Computed values

Ag3Ni2F7 (space group I4/mmm) was studied in r2SCAN+U shifted to the HSE06 gap, where its onset of direct absorption at 1 per μm equals 4.07 eV, its computed onset above band gap equals 0.76 eV, its onset of direct absorption at 10 per μm equals 5.87 eV, its direct absorption at 589 nm equals 0.00 per μm and its efficiency of an ideal solar cell 0.5 μm thick by direct absorption equals 0.1 %. Mg3Ga2Br8 (space group C2/m) was studied in r2SCAN+rVV10 shifted to the HSE06 gap, where its onset of direct absorption at 1 per μm equals 4.12 eV, its computed onset above band gap equals 0.09 eV, its onset of direct absorption at 10 per μm equals 4.59 eV, its direct absorption at 589 nm equals 0.00 per μm and its efficiency of an ideal solar cell 0.5 μm thick by direct absorption equals 0.0 %. ZnSbF5 (space group C2/c) was studied in r2SCAN shifted to the HSE06 gap, where its onset of direct absorption at 1 per μm equals 5.89 eV, its computed onset above band gap equals 0.00 eV, its onset of direct absorption at 10 per μm equals 6.03 eV, its direct absorption at 589 nm equals 0.00 per μm and its efficiency of an ideal solar cell 0.5 μm thick by direct absorption equals 0.0 %. CsEuBrCl2 (space group P4/mbm) was studied in r2SCAN+rVV10 shifted to the HSE06 gap, where its onset of direct absorption at 1 per μm equals 3.27 eV, its computed onset above band gap equals 0.09 eV, its onset of direct absorption at 10 per μm equals 4.40 eV, its direct absorption at 589 nm equals 0.00 per μm and its efficiency of an ideal solar cell 0.5 μm thick by direct absorption equals 2.4 %. Within r2SCAN+rVV10 shifted to the HSE06 gap, LaLi2NaBr6 (space group R3) is found to have an onset of direct absorption at 1 per μm of 5.67 eV, a computed onset above band gap of 0.17 eV, an onset of direct absorption at 10 per μm of 5.76 eV, a direct absorption at 589 nm of 0.00 per μm and an efficiency of an ideal solar cell 0.5 μm thick by direct absorption of 0.0 %. Within r2SCAN+U shifted to the HSE06 gap, PaCrLi4O6 (space group C2) is found to have an onset of direct absorption at 1 per μm of 4.83 eV, a computed onset above band gap of 0.14 eV, an onset of direct absorption at 10 per μm of 5.94 eV, a direct absorption at 589 nm of 0.00 per μm and an efficiency of an ideal solar cell 0.5 μm thick by direct absorption of 0.0 %. RaCa2(CO3)2F2 (space group Cmcm) was studied in r2SCAN shifted to the HSE06 gap, where its onset of direct absorption at 1 per μm equals 7.39 eV, its computed onset above band gap equals 0.55 eV, its onset of direct absorption at 10 per μm equals 8.47 eV, its direct absorption at 589 nm equals 0.00 per μm and its efficiency of an ideal solar cell 0.5 μm thick by direct absorption equals 0.0 %. Within r2SCAN+rVV10 shifted to the HSE06 gap, C12H19NO2 (space group Cc) is found to have an onset of direct absorption at 1 per μm of 6.35 eV, a computed onset above band gap of 0.00 eV, an onset of direct absorption at 10 per μm of 6.36 eV, a direct absorption at 589 nm of 0.00 per μm and an efficiency of an ideal solar cell 0.5 μm thick by direct absorption of 0.0 %. barium zirconate (space group R-3) was studied in r2SCAN shifted to the HSE06 gap, where its onset of direct absorption at 1 per μm equals 6.06 eV, its computed onset above band gap equals 0.18 eV, its onset of direct absorption at 10 per μm equals 6.46 eV, its direct absorption at 589 nm equals 0.00 per μm and its efficiency of an ideal solar cell 0.5 μm thick by direct absorption equals 0.0 %. Within r2SCAN shifted to the HSE06 gap, PaBa3NaO6 (space group R-3c) is found to have an onset of direct absorption at 1 per μm of 5.66 eV, a computed onset above band gap of 0.22 eV, an onset of direct absorption at 10 per μm of 6.31 eV, a direct absorption at 589 nm of 0.00 per μm and an efficiency of an ideal solar cell 0.5 μm thick by direct absorption of 0.0 %. C15H11BrO (space group P-1) was studied in r2SCAN+rVV10 shifted to the HSE06 gap, where its onset of direct absorption at 1 per μm equals 3.16 eV, its computed onset above band gap equals 0.17 eV, its onset of direct absorption at 10 per μm equals 3.26 eV, its direct absorption at 589 nm equals 0.00 per μm and its efficiency of an ideal solar cell 0.5 μm thick by direct absorption equals 3.2 %. InTl2RbCl4 (space group P2/m) was studied in r2SCAN+rVV10 shifted to the HSE06 gap, where its onset of direct absorption at 1 per μm equals 2.84 eV, its computed onset above band gap equals 0.06 eV, its onset of direct absorption at 10 per μm equals 3.65 eV, its direct absorption at 589 nm equals 0.00 per μm and its efficiency of an ideal solar cell 0.5 μm thick by direct absorption equals 6.3 %. C3H10Cd2N2Se2 (space group Cmc21) was studied in r2SCAN+rVV10 shifted to the HSE06 gap, where its onset of direct absorption at 1 per μm equals 3.40 eV, its computed onset above band gap equals 0.00 eV, its onset of direct absorption at 10 per μm equals 3.83 eV, its direct absorption at 589 nm equals 0.00 per μm and its efficiency of an ideal solar cell 0.5 μm thick by direct absorption equals 1.7 %. C15H19NO5 (space group P-1) was studied in r2SCAN+rVV10 shifted to the HSE06 gap, where its onset of direct absorption at 1 per μm equals 3.64 eV, its computed onset above band gap equals 0.01 eV, its onset of direct absorption at 10 per μm equals 4.01 eV, its direct absorption at 589 nm equals 0.00 per μm and its efficiency of an ideal solar cell 0.5 μm thick by direct absorption equals 0.5 %. Within r2SCAN shifted to the HSE06 gap, baddeleyite (zirconia) is found to have an onset of direct absorption at 1 per μm of 5.27 eV, a computed onset above band gap of 0.06 eV, an onset of direct absorption at 10 per μm of 6.05 eV, a direct absorption at 589 nm of 0.00 per μm and an efficiency of an ideal solar cell 0.5 μm thick by direct absorption of 0.0 %. Within r2SCAN+rVV10 shifted to the HSE06 gap, C5H6ClN3O2 (space group P-1) is found to have an onset of direct absorption at 1 per μm of 3.24 eV, a computed onset above band gap of 0.06 eV, an onset of direct absorption at 10 per μm of 3.41 eV, a direct absorption at 589 nm of 0.00 per μm and an efficiency of an ideal solar cell 0.5 μm thick by direct absorption of 2.6 %. barium tungstate-II was studied in r2SCAN shifted to the HSE06 gap, where its onset of direct absorption at 1 per μm equals 5.28 eV, its computed onset above band gap equals 0.12 eV, its onset of direct absorption at 10 per μm equals 5.51 eV, its direct absorption at 589 nm equals 0.00 per μm and its efficiency of an ideal solar cell 0.5 μm thick by direct absorption equals 0.0 %. Within r2SCAN shifted to the HSE06 gap + SOC, PbLiKF4 (space group P21/m) is found to have an onset of direct absorption at 1 per μm of 5.36 eV, a computed onset above band gap of 0.02 eV, an onset of direct absorption at 10 per μm of 5.40 eV, a direct absorption at 589 nm of 0.00 per μm and an efficiency of an ideal solar cell 0.5 μm thick by direct absorption of 0.0 %. NbAlCa2O6 (space group C2/m) was studied in r2SCAN shifted to the HSE06 gap, where its onset of direct absorption at 1 per μm equals 5.18 eV, its computed onset above band gap equals 0.37 eV, its onset of direct absorption at 10 per μm equals 5.42 eV, its direct absorption at 589 nm equals 0.00 per μm and its efficiency of an ideal solar cell 0.5 μm thick by direct absorption equals 0.0 %. SrB5O7F3 (space group Cmc21) was studied in r2SCAN shifted to the HSE06 gap, where its onset of direct absorption at 1 per μm equals 9.48 eV, its computed onset above band gap equals 0.86 eV, its onset of direct absorption at 10 per μm equals 9.91 eV, its direct absorption at 589 nm equals 0.00 per μm and its efficiency of an ideal solar cell 0.5 μm thick by direct absorption equals 0.0 %. Tl2Zr(BO3)2 (space group R-3m) was studied in r2SCAN+rVV10 shifted to the HSE06 gap, where its onset of direct absorption at 1 per μm equals 4.78 eV, its computed onset above band gap equals 0.00 eV, its onset of direct absorption at 10 per μm equals 4.83 eV, its direct absorption at 589 nm equals 0.00 per μm and its efficiency of an ideal solar cell 0.5 μm thick by direct absorption equals 0.0 %. UCd2MgO6 (space group P21/c) was studied in r2SCAN shifted to the HSE06 gap, where its onset of direct absorption at 1 per μm equals 3.89 eV, its computed onset above band gap equals 0.37 eV, its onset of direct absorption at 10 per μm equals 4.67 eV, its direct absorption at 589 nm equals 0.00 per μm and its efficiency of an ideal solar cell 0.5 μm thick by direct absorption equals 0.2 %. C7H10ClN3O3S (space group P-1) was studied in r2SCAN+rVV10 shifted to the HSE06 gap, where its onset of direct absorption at 1 per μm equals 4.89 eV, its computed onset above band gap equals 0.14 eV, its onset of direct absorption at 10 per μm equals 5.06 eV, its direct absorption at 589 nm equals 0.00 per μm and its efficiency of an ideal solar cell 0.5 μm thick by direct absorption equals 0.0 %. DyTa7O19 (space group P-6c2) was studied in r2SCAN shifted to the HSE06 gap (remark: 4f levels left out), where its onset of direct absorption at 1 per μm equals 4.95 eV, its computed onset above band gap equals 0.11 eV, its onset of direct absorption at 10 per μm equals 5.30 eV, its direct absorption at 589 nm equals 0.00 per μm and its efficiency of an ideal solar cell 0.5 μm thick by direct absorption equals 0.0 %.